{"compound": "Cu2ZnO4", "space_group": "Fd-3m", "method": "r²SCAN", "theoretical density [g/cc]": 6.03, "energy relative to competing phases [meV/atom]": -16, "cohesive energy (E_coh) [eV atom⁻¹]": 3.88}
{"compound": "cubic ZrNi4Ag", "space_group": "F-43m", "method": "r²SCAN", "theoretical density [g/cc]": 9.24, "energy relative to competing phases [meV/atom]": -16, "cohesive energy (E_coh) [eV atom⁻¹]": 4.85, "total DOS at the Fermi energy [per eV per atom]": 0.61}
{"compound": "Ta2ReMn", "space_group": "Fm-3m", "method": "r²SCAN", "theoretical density [g/cc]": 16.38, "energy relative to competing phases [meV/atom]": 29, "cohesive energy (E_coh) [eV atom⁻¹]": 6.96, "total DOS at the Fermi energy [per eV per atom]": 0.22}
{"compound": "Ti6IrCu", "space_group": "Pmna", "method": "r²SCAN", "theoretical density [g/cc]": 7.23, "energy relative to competing phases [meV/atom]": 14, "cohesive energy (E_coh) [eV atom⁻¹]": 5.23, "total DOS at the Fermi energy [per eV per atom]": 0.82}
{"compound": "tetragonal LaMoN3", "space_group": "P4mm", "method": "r²SCAN", "theoretical density [g/cc]": 6.72, "energy relative to competing phases [meV/atom]": 20, "cohesive energy (E_coh) [eV atom⁻¹]": 5.87, "total DOS at the Fermi energy [per eV per atom]": 0.10}
{"compound": "ZrNbMoS5", "space_group": "Cmc21", "method": "r²SCAN+rVV10", "theoretical density [g/cc]": 4.75, "energy relative to competing phases [meV/atom]": 57, "cohesive energy (E_coh) [eV atom⁻¹]": 5.60}
{"compound": "tetragonal NaAgCuAuS2", "space_group": "I-4m2", "method": "r²SCAN", "theoretical density [g/cc]": 6.44, "energy relative to competing phases [meV/atom]": 20, "cohesive energy (E_coh) [eV atom⁻¹]": 3.35}
{"compound": "rhombohedral CaAl3P3", "space_group": "R3m", "method": "r²SCAN", "theoretical density [g/cc]": 2.40, "cohesive energy (E_coh) [eV atom⁻¹]": 4.12}
{"compound": "Ti4MnInGaAl", "space_group": "Pmmm", "method": "r²SCAN", "theoretical density [g/cc]": 5.66, "cohesive energy (E_coh) [eV atom⁻¹]": 4.17, "total DOS at the Fermi energy [per eV per atom]": 0.647}
{"compound": "tetragonal Na4CdOF4", "space_group": "P4/mmm", "method": "r²SCAN", "theoretical density [g/cc]": 3.99, "energy relative to competing phases [meV/atom]": 32, "cohesive energy (E_coh) [eV atom⁻¹]": 3.75}
{"compound": "GeRuSiO6", "space_group": "P1", "method": "r²SCAN", "theoretical density [g/cc]": 4.93, "energy relative to competing phases [meV/atom]": 65, "cohesive energy (E_coh) [eV atom⁻¹]": 5.49, "total DOS at the Fermi energy [per eV per atom]": 0.08}
{"compound": "hexagonal P4S10", "space_group": "P63mc", "method": "r²SCAN+rVV10", "theoretical density [g/cc]": 1.90, "cohesive energy (E_coh) [eV atom⁻¹]": 3.40, "measured": "P4S10 (P-1): density 2.03 g/cm³ (298 K)"}
{"compound": "Ba6Bi2O11", "space_group": "P1", "method": "r²SCAN", "theoretical density [g/cc]": 6.39, "energy relative to competing phases [meV/atom]": -5, "cohesive energy (E_coh) [eV atom⁻¹]": 4.79}
{"compound": "tetragonal W5Si2", "space_group": "P4/mmm", "method": "r²SCAN", "theoretical density [g/cc]": 14.45, "energy relative to competing phases [meV/atom]": 199, "cohesive energy (E_coh) [eV atom⁻¹]": 6.96, "total DOS at the Fermi energy [per eV per atom]": 0.59}
{"compound": "orthorhombic ThFe2B2", "space_group": "Cmmm", "method": "r²SCAN", "theoretical density [g/cc]": 9.18, "energy relative to competing phases [meV/atom]": 150, "cohesive energy (E_coh) [eV atom⁻¹]": 5.72, "total DOS at the Fermi energy [per eV per atom]": 0.54}
{"compound": "tetragonal Sc2HfSi", "space_group": "P-4", "method": "r²SCAN", "theoretical density [g/cc]": 5.93, "energy relative to competing phases [meV/atom]": 75, "cohesive energy (E_coh) [eV atom⁻¹]": 5.26, "total DOS at the Fermi energy [per eV per atom]": 0.77}